Simulation summary

1. MnIr₇ (space group No. 225): r2SCAN+rVV10 net magnetization 0.00 T, abs(P(E_F)) 0.00 %
2. brownmillerite Ca₂Co₂O₅ (space group No. 57): r2SCAN+U net magnetization 0.22 T, abs(P(E_F)) 81 %, E(lowest non-FM order) − E(FM) -37 meV per magnetic atom
3. Ca₂RhIrO₆ (space group No. 12): r²SCAN net magnetization 0.00 T, abs(P(E_F)) 0.00 %, E(lowest non-FM order) − E(FM) -24 meV per magnetic atom
4. NiSO₄ (space group No. 63): r2SCAN+U net magnetization 0.00 T, E(lowest non-FM order) − E(FM) -10 meV per magnetic atom